Calculated properties

- TmAu3Al7 intermetallic (No. 167): DFT (r2SCAN) interband ε2 at 0.5 eV 20, interband ε2 at 0.75 eV 20, interband ε2 at 1 eV 23, interband ε2 at 1.25 eV 30, interband ε2 at 1.5 eV 29, interband ε2 at 2 eV 33
- Ni5Pt intermetallic (No. 123): DFT (r2SCAN) interband ε2 at 0.5 eV 54, interband ε2 at 0.75 eV 36, interband ε2 at 1 eV 35, interband ε2 at 1.25 eV 37, interband ε2 at 1.5 eV 32, interband ε2 at 2 eV 19
- Au2GeSb (No. 59): DFT (r2SCAN) interband ε2 at 0.5 eV 120, interband ε2 at 0.75 eV 44, interband ε2 at 1 eV 33, interband ε2 at 1.25 eV 28, interband ε2 at 1.5 eV 27, interband ε2 at 2 eV 19
- HfRhPdAu intermetallic (No. 47): DFT (r2SCAN) interband ε2 at 3 eV 32, interband ε2 at 5 eV 9.0
- Zr6AuAl intermetallic (No. 123): DFT (r2SCAN) interband ε2 at 3 eV 14, interband ε2 at 5 eV 6.4
- Pd4CuSn intermetallic (No. 12): DFT (r2SCAN) interband ε2 at 3 eV 9.0, interband ε2 at 5 eV 5.3
- Mo3Ni2Pt4 intermetallic (No. 12): DFT (r2SCAN) interband ε2 at 0.5 eV 106, interband ε2 at 0.75 eV 73, interband ε2 at 1 eV 60, interband ε2 at 1.25 eV 45, interband ε2 at 1.5 eV 45, interband ε2 at 2 eV 42
- Ag5Zn6Al intermetallic (No. 71): DFT (r2SCAN) interband ε2 at 3 eV 8.5, interband ε2 at 5 eV 2.7
- Zr6ZnTe2 (P-62m): DFT (r2SCAN) interband ε2 at 3 eV 15, interband ε2 at 5 eV 8.5
- SrAg4Bi2 intermetallic (No. 166): DFT (r2SCAN) interband ε2 at 0.5 eV 8.8, interband ε2 at 0.75 eV 11, interband ε2 at 1 eV 14, interband ε2 at 1.25 eV 13, interband ε2 at 1.5 eV 16, interband ε2 at 2 eV 24
- erbium rhodium germanide (ErRhGe) (No. 62): DFT (r2SCAN) interband ε2 at 3 eV 12, interband ε2 at 5 eV 8.1
- MgTiPd4Zn2 (P4/mmm): DFT (r2SCAN) interband ε2 at 3 eV 14, interband ε2 at 5 eV 5.5
- YNiGa5 intermetallic (No. 123): DFT (r2SCAN) interband ε2 at 3 eV 17, interband ε2 at 5 eV 7.0
- bismuth iodide (Bi9I2) (No. 11): r²SCAN+rVV10 interband ε2 at 0.5 eV 29, interband ε2 at 0.75 eV 13, interband ε2 at 1 eV 17, interband ε2 at 1.25 eV 13, interband ε2 at 1.5 eV 14, interband ε2 at 2 eV 27
- iron tin nitride (Fe7SnN2) (No. 123): DFT (r2SCAN) interband ε2 at 3 eV 14, interband ε2 at 5 eV 8.1
- Cr3Mn intermetallic (No. 71): DFT (r2SCAN) interband ε2 at 3 eV 18, interband ε2 at 5 eV 11
- MgZn (Pnma): DFT (r2SCAN) interband ε2 at 3 eV 8.7, interband ε2 at 5 eV 1.4
- Ti3TaC2As2 (No. 156): DFT (r2SCAN) interband ε2 at 3 eV 14, interband ε2 at 5 eV 11
- RuPdZnGa (Pmmm): DFT (r2SCAN) interband ε2 at 3 eV 13, interband ε2 at 5 eV 5.7
- BaNiIn (P21/m): r²SCAN+rVV10 interband ε2 at 0.5 eV 51, interband ε2 at 0.75 eV 39, interband ε2 at 1 eV 25, interband ε2 at 1.25 eV 19, interband ε2 at 1.5 eV 16, interband ε2 at 2 eV 14
- KCuZrTeS2 (Cmcm): r²SCAN+rVV10 interband ε2 at 3 eV 5.2, interband ε2 at 5 eV 5.3
- barium rhodium phosphide (BaRh5P2) (No. 71): DFT (r2SCAN) interband ε2 at 0.5 eV 33, interband ε2 at 0.75 eV 42, interband ε2 at 1 eV 45, interband ε2 at 1.25 eV 36, interband ε2 at 1.5 eV 31, interband ε2 at 2 eV 22
- ytterbium palladium hydride (YbPdH3) (No. 221): DFT (r2SCAN) interband ε2 at 0.5 eV 145, interband ε2 at 0.75 eV 33, interband ε2 at 1 eV 11, interband ε2 at 1.25 eV 3.8, interband ε2 at 1.5 eV 2.0, interband ε2 at 2 eV 4.1
- yttrium palladium germanide (Y3Pd7Ge4) (No. 12): DFT (r2SCAN) interband ε2 at 0.5 eV 79, interband ε2 at 0.75 eV 58, interband ε2 at 1 eV 35, interband ε2 at 1.25 eV 24, interband ε2 at 1.5 eV 20, interband ε2 at 2 eV 16